Simulation summary

When the band of the Si-O stretch of OH bonded to Si (mixed with the motion of the slab's own bonds; the lower in wavenumber of 2 such; one mode per cell) at the reacting site before the step O-HfCl3* + N2H4 → O-HfCl2(NHNH2)* + HCl (earlier: HfCl4 binds at O-H and loses Cl as HCl) on OH-terminated α-cristobalite SiO2(101) with 4.9 single Si-OH groups per nm² (slab model with a cell area of 1.6 nm²) is calculated with rev-vdW-DF2 (remark: not checked against measurements), the IR intensity per cell with the field normal to the surface is 41 km/mol.

When the band of the bend of SiH bonded to three Si (8 modes per cell) at the reacting site after the step GaCl3(g) → GaCl2* + Cl* (at two bonded surface atoms (bare Si and bare Si)) on otherwise hydrogen-covered silicon (110) face (slab model with a cell area of 1.3 nm²) is calculated with r²SCAN+rVV10 (remark: not checked against measurements; the product may have lower forms), the IR intensity per cell with the field normal to the surface is 3.8 km/mol.